Computed values

Q: What does r²SCAN give for TiVWFe9 [R3m] (remark: doubtful: it includes the strain energy of another functional's geometry)?
A: The enthalpy of formation is 0.25 eV per atom.

Q: What does optB88-vdW give for tetragonal ordered Ba1.5Ca0.5Ag2SeTeF2 [I4mm] (remark: doubtful: it includes the strain energy of another functional's geometry)?
A: The enthalpy of formation is -2.21 eV per atom.

Q: What does GGA-PBEsol give for tetragonal Mg4RhCu [I422]?
A: The enthalpy of formation is -0.26 eV per atom.

Task: estimate the r²SCAN result for Cd5Se3Te2 [Imm2].
Answer: enthalpy of formation -0.67 eV per atom

Q: What does LDA give for KNaC2 [Pnma] (remark: doubtful: it includes the strain energy of another functional's geometry)?
A: The enthalpy of formation is 0.30 eV per atom.

Task: estimate the GGA-PBEsol result for monoclinic Ag5Sn [C2/m].
Answer: enthalpy of formation -0.03 eV per atom

Q: What does MACE-MPA-0 (machine-learned potential) give for cubic Ba2ScTiO6 [Fm-3m]?
A: The enthalpy of formation is -3.11 eV per atom.

Q: What does TM give for Ni2Al [Pnma] (remark: doubtful: it includes the strain energy of another functional's geometry)?
A: The enthalpy of formation is -0.50 eV per atom.

Task: estimate the HSE result for rhombohedral ScGeBiTe4 [R3m] (remark: doubtful: it includes the strain energy of another functional's geometry).
Answer: enthalpy of formation -0.59 eV per atom

Task: estimate the GGA-PBEsol result for Cu2HfSSe2 [C2/m].
Answer: enthalpy of formation -0.79 eV per atom

Q: What does LDA give for hexagonal PdPtAg7 [P-6] (remark: doubtful: it includes the strain energy of another functional's geometry)?
A: The enthalpy of formation is 0.06 eV per atom.

Task: estimate the LDA result for trigonal TiSnPtSe6 [P312] (remark: doubtful: it includes the strain energy of another functional's geometry).
Answer: enthalpy of formation -0.53 eV per atom

Q: What does WC give for rhombohedral TiPd4Al3 [R-3m] (remark: doubtful: it includes the strain energy of another functional's geometry)?
A: The enthalpy of formation is -0.82 eV per atom.

Q: What does GGA-PBEsol give for hexagonal ordered Hf0.5Zr0.5As0.5P0.5 [P-6m2]?
A: The enthalpy of formation is -1.35 eV per atom.

Q: What does r2SCAN+D3(BJ)-ATM give for monoclinic Ag8In3 [C2/m]?
A: The enthalpy of formation is -0.05 eV per atom.

Q: What does GGA-PBEsol give for monoclinic Bi3Sb2Te2 [C2/m]?
A: The enthalpy of formation is -0.02 eV per atom.

Q: What does GGA-PBEsol give for trigonal PdF3 [P321]?
A: The enthalpy of formation is -1.22 eV per atom.
When Pd2F6 (R-3) is measured, the formation enthalpy is -967.4 kJ/mol (298.15 K, fluorine bomb calorimetry).

Q: What does r2SCAN+D3(BJ)-ATM give for monoclinic Na2LaSbTe2S2 [P2/m]?
A: The enthalpy of formation is -1.27 eV per atom.

Q: What does r²SCAN give for triclinic Cs2Rb2K4Pd3PtTe8 [P1]?
A: The enthalpy of formation is -0.95 eV per atom.

Task: estimate the LAK result for rhombohedral CuGaSi2O6 [R3] (remark: doubtful: it includes the strain energy of another functional's geometry).
Answer: enthalpy of formation -2.19 eV per atom

Q: What does PET-OMat-S (machine-learned potential) give for monoclinic PbGeSe3 [P2/m] (remark: doubtful: it includes the strain energy of another functional's geometry)?
A: The enthalpy of formation is -0.20 eV per atom.

Q: What does r²SCAN give for monoclinic BeGaSiN3 [Cc]?
A: The enthalpy of formation is -1.14 eV per atom.

Q: What does r²SCAN give for monoclinic In4GaBAs6 [Pm]?
A: The enthalpy of formation is -0.20 eV per atom.

Q: What does GGA-PBEsol give for La4ZnCd2HgSi4 [C2]?
A: The enthalpy of formation is -0.57 eV per atom.

Task: estimate the GGA-PBEsol result for Cu4ZnCdPb2Te8 [Amm2].
Answer: enthalpy of formation -0.10 eV per atom

Q: What does r2SCAN+SOC give for orthorhombic LaRuIn4 [Pmma] (remark: doubtful: it includes the strain energy of another functional's geometry)?
A: The enthalpy of formation is -0.46 eV per atom.

Q: What does r²SCAN give for monoclinic Ba3Hg2P4 [C2/m]?
A: The enthalpy of formation is -0.87 eV per atom.

Q: What does r2SCAN+SOC give for monoclinic ordered Hg0.25Zn0.75S0.25Se0.75 [Cm] (remark: doubtful: it includes the strain energy of another functional's geometry)?
A: The enthalpy of formation is -0.71 eV per atom.

Task: estimate the PET-OMat-S (machine-learned potential) result for In2GaAlTe4 [I-42m].
Answer: enthalpy of formation -0.35 eV per atom

Task: estimate the mBEEF result for monoclinic ordered FeTe0.75Se0.25S [Cm].
Answer: enthalpy of formation -0.23 eV per atom

Q: What does r2SCAN+D3(BJ) give for orthorhombic InAlTe3 [Cmc21]?
A: The enthalpy of formation is -0.45 eV per atom.

Task: estimate the GGA-PBEsol result for hexagonal SrHOCl [P63mc].
Answer: enthalpy of formation -2.20 eV per atom